Calculated properties

formula; symmetry; functional; shear modulus μ [GPa]; elastic modulus [GPa]; expt.
Ni6Cd2TlSn2; #166; r²SCAN; 49; 128; -
Ag2FeO4; #227; r²SCAN; 15; 43; -
SrO (strontium monoxide); #194; r²SCAN; 54; 136; SrO (Fm-3m): shear modulus = 58.7 GPa, Young's modulus = 142.3 GPa (300 K, Hill average of single-crystal elastic constants)
KRh2Sb2; #139; r2SCAN+rVV10; 26; 64; -
La4FeGa3O12; #167; r2SCAN+U; 87; 225; -
Hf5Ti4N10; #10; r²SCAN; 163; 405; -
CsNi12AlTi2O18; #12; r2SCAN+U; 31; 85; -
TiPtGa; #194; r²SCAN; 59; 159; -
BaTb2O4; #63; r²SCAN; 58; 150; -
TaRu2Zn; #225; r²SCAN; 96; 255; -
Ti3CrC4; #194; GGA-PBEsol; 202; 493; -
Rh6InAl4Sn; #123; r²SCAN; 88; 229; -
Rb2MgSiTe2Se2; P21212; r2SCAN+rVV10; 13; 33; -
Ba6Ga2TeO12; #69; r2SCAN+rVV10; 41; 108; -
Co2Au4Al2Si; #139; r²SCAN; 38; 106; -
KCuZrS3; #63; r2SCAN+rVV10; 31; 76; -